Calculated properties

Q: What does LAK on r2SCAN geometries give for an O atom (bonded to 1 In, 1 Ga and 1 Zn; 2.80 Å from the defect) at an O vacancy holding one H (charge -1; as H on metal; the missing O was bonded to 1 In, 1 Ga and 1 Zn; nearest metals In at 1.5 Å, Ga at 1.6 Å, Ga at 2.6 Å, Ga at 3.5 Å and Ga at 3.6 Å) in a-InGaZnO4 (remark: such values missed their lab check; a learned potential made the glass; the structure isn't a minimum in HSE06; metals trap two of the electrons, and in HSE06 such forms are almost never as stable as charge +1; the sign means little, as η is near 1)?
A: The NQCC C_Q for ¹⁷O is 3.82 MHz.

Task: estimate the rev-vdW-DF2 result for the Ir(111) surface reaction cyclo[CH2CH2CHCHCH]* → HCp* + H* (HCp = cyclopentadiene) (remark: this method missed its lab check).
Answer: activation energy (E_a) relative to the adsorbed reactant state 0.34 eV

Q: What does ωB97M-V//r2SCAN+rVV10 give for the reaction GaCl3(g) → GaCl2* + Cl* (dissociative adsorption; GaCl2 goes to the N atom and Cl to the Ga atom) at two bonded surface atoms (bare Ga and bare N) on clean GaN (10-10) (1.32 nm² surface cell) (remark: not checked against measurements)?
A: The adsorption energy before reaction (negative if bound) is -3.32 eV.

Q: What does LAK on r2SCAN geometries give for an O atom (bonded to 1 In, 1 Ga and 1 Zn; 2.86 Å from the defect) at an O vacancy (charge 0; the missing O was bonded to 3 Ga; nearest metals Ga at 1.6 Å, Ga at 1.8 Å, Ga at 2.4 Å, Zn at 2.7 Å and Ga at 3.5 Å) in amorphous In-Ga-Zn oxide (In:Ga:Zn = 1:2:1) (remark: such values missed their lab check; a learned potential made the glass)?
A: The NQCC C_Q for ¹⁷O is 5.48 MHz.

Q: What does optB88-vdW//r2SCAN+rVV10 give for the reaction [C4H9S]* + HfCl4 → Cl* + [C4H9S]HfCl3 at a full inhibitor layer of butanethiol (bound by BuSH → C4H9S* + ½ H2; 5.7 per nm²) on bare (0001) face of ruthenium (1.57 nm² supercell) (remark: not checked against measurements; from a constrained structure, not a true saddle; the top may be a constrained point on the way into the layer)?
A: The transition-state energy referenced to the reactants at infinite separation is 1.90 eV.

Task: estimate the LAK on r2SCAN geometries result for an O atom (bonded to 1 In, 1 Ga and 2 Zn; 2.56 Å from the defect) at an O vacancy (charge 0; the missing O was bonded to 1 In and 2 Ga; nearest metals Ga at 1.4 Å, Ga at 1.7 Å, In at 2.3 Å, Ga at 3.5 Å and Zn at 3.6 Å) in amorphous In-Ga-Zn-O (In:Ga:Zn = 2:3:1) (remark: such values missed their lab check; a learned potential made the glass).
Answer: NQCC C_Q for ¹⁷O 3.13 MHz

Task: estimate the rev-vdW-DF2//r2SCAN+rVV10 result for the reaction OH* + aniline → NHPh* + H2O (surface group's replacement) on hydroxylated (111) surface of bixbyite-type In2O3, bearing 3.4 bridging OH groups per square nanometre (1.78 nm² surface cell) (remark: not checked against measurements; a higher saddle may lie on the way; the product isn't quite the equation's).
Answer: activation energy from the adsorbed state 0.65 eV, apparent barrier referenced to separated reactants -0.66 eV, reverse activation energy from the adsorbed products 0.02 eV and maximum uphill energy along the full pathway through desorption, from any state to any later one 1.73 eV

Q: What does DFT-HSE06 give for a Si vacancy near the pseudomorphic Si0.75Ge0.25/Si(001) interface (depth 0.7 Å in Si (interface 1), site coordinated by 4 Si) (remark: one site in one model; one charge is only metastable; a nearby site is lower; a lower state of another sort isn't counted; this method missed its lab check)?
A: The ε(+1/0) − E_VBM, Si is 0.18 eV and the trap depth below the Si conduction band, +1/0 transition is 0.95 eV.

Task: estimate the LAK on r2SCAN geometries result for a Ga atom (bonded to 4 O; 2.36 Å from the defect) at interstitial H (charge -1; as a hydroxyl; nearest metals Ga at 2.4 Å, Ga at 2.5 Å, In at 2.6 Å, Zn at 3.0 Å and In at 3.1 Å) in amorphous In-Ga-Zn-O (In:Ga:Zn = 5:1:3) (remark: such values missed their lab check; a learned potential made the glass; it may ionize in a larger cell; metals trap two of the electrons, and in HSE06 such forms are almost never as stable as charge +1; includes a lasting rearrangement of the glass).
Answer: ⁷¹Ga C_Q 19.1 MHz

Q: What does r2SCAN-D4//ωB97X-D3(BJ) give for the O2⁻ + SiH3 channel of dissociative attachment to SiH3OO in the gas phase (parent molecule: silylperoxyl radical) (remark: not checked against measurements)?
A: The thermodynamic threshold (T = 0 K) is 1.60 eV.

Q: What does rev-vdW-DF2//r2SCAN+rVV10 give for the reaction Mo(CO)6 → Mo(CO)5* + CO* at a full inhibitor layer of butanal (bound by butanal → C4H7O* + ½ H2; 4.0 per nm²) on bare (110) face of tungsten (1.48 nm² supercell) (remark: not checked against measurements; from a constrained structure, not a true saddle; the inhibitors move aside, over an unknown barrier)?
A: The transition-state energy referenced to the reactants at infinite separation is 1.12 eV, the activation barrier from the adsorbed state is 1.38 eV and the E_TS(inhibited) − E_TS(uninhibited), each at its best site is 5.96 eV.

Q: What does r2SCAN+rVV10 give for HfO2, tetragonal, S.G. P42/nmc, cation sites 6.25% Lu and 6.25% Ta (cell and ions relaxed to zero stress, single Hf28Lu2Ta2O64 SQS cell) (remark: the tetragonal cell is distorted, and is tetragonal only on average)?
A: The volume per cation site is 33.22 Å³.

Task: estimate the DFT-HSE06 result for Mn on Hf's site in monoclinic HfO2 [P21/c] (charge -2, spin 5/2, about C1 symmetry, nucleus: O with 3 Hf at 2.08 to 2.20 Å and 1 Mn at 2.34 Å, 2.34 Å from the atom with the most spin).
Answer: isotropic ¹⁷O hyperfine constant A_iso -5.53 MHz, ¹⁷O dipolar hyperfine coupling T (A∥ = a_iso + 2T) -1.16 MHz, ¹⁷O quadrupolar coupling constant C_Q 0.58 MHz, asymmetry of the EFG tensor 0.42, net unpaired spin inside the atomic Voronoi polyhedron 0.037 electrons and s-orbital spin population in the atom's PAW sphere 0.003 electrons

Task: estimate the HSE06 ΔSCF result for the mean line of the regular O atoms inside the amorphous SiO2 on the channel's lower face in a stack of film of HfO2 on nitrided-SiO2/Si(001) (remark: one small model of the interface; includes this model's interface dipole).
Answer: O 1s peak position in binding energy (zero at the Si VBM, one-point experimental calibration) 532.06 eV

Q: What does RPBE-D3//r2SCAN+rVV10 give for atomic S adsorbed on fluorinated α-Al2O3(0001), with 15.3 bridging F per nm² (coverage of 0.73 nm⁻²) (remark: not checked against measurements)?
A: The ΔE_ads (negative means binding) is -0.13 eV.

Q: What does rev-vdW-DF2//r2SCAN+rVV10 give for the reaction HCl(g) → HCl(surface, split or whole) on Si(111), with one H on each top Si atom, after adsorbing 5.2 HCl per nm² (1.15 nm² cell) (remark: r2SCAN+rVV10 missed its lab check on metals; a rebuilt layer, which a real surface needn't reach)?
A: The mean ΔE_rxn from zero up to this coverage is -0.66 eV and the average reaction energy from 3.5 per nm² to this coverage is -0.69 eV.